Calculations on an ordered monolayer of the phosphonic acid C6H2F5O3P (R-PO(OH)2 → RPO3H* + ½ H2, R = pentafluorophenyl) on clean Ta(110) (4.35 molecules per nm², 2 per cell) with optB88-vdW on rev-vdW-DF2 geometries (remark: not checked against measurements) yield a reaction energy per molecule (from the uncoated surface and the gas, negative if favourable) of -3.64 eV.

Calculations on the gas-phase abstraction Mo((CH3)3CN)2(N(CH3)2)2 + OH → Mo(CH3C(CH2)(CH3)N)((CH3)3CN)(N(CH3)2)2 + H2O with ωB97X-D3(BJ) (remark: a species has a lower, rearranged form) yield a reaction entropy at 298 K and 1 bar of 19.2 J/(mol K) and a zero-point contribution to the reaction enthalpy of -4.9 kJ/mol.

Calculations on an added N atom (bonded to 2 Ga at 1.87 to 1.88 Å, 1 Zn at 2.02 Å and 1 In at 2.17 Å; 6.3 Å into the amorphous InGa3Zn2O8 from the interface) at N on O's site with added H (charge 0; 4.9 Å into the amorphous InGa3Zn2O8 from the interface) in a stack of HfO2 on InGa3Zn2O8 (both amorphous) with PBEsol ΔSCF on HSE06 geometries (remark: atoms' shifts narrowly missed their lab check; one small model of the interface; includes a wider rearrangement of the stack) yield a core-level N 1s binding energy (from the valence band maximum of amorphous InGa3Zn2O8, calibrated to one measured line) of 395.72 eV.

With HSE06, we obtain for Os_Ti in rutile titanium(IV) oxide [No. 136] (charge +3, spin 1/2, about D2h symmetry, nucleus: Os with 6 O at 1.84 to 1.88 Å, part of the defect and with the most spin) (remark: transition-metal guests' couplings missed their lab check; the orbital term is left out, and may be large; the isotropic part lacks core polarization; in a test radical the isotropic part was over 25% off the all-electron value) an axial ¹⁸⁹Os hyperfine coupling b (A∥ = a + 2b) of -80.3 MHz.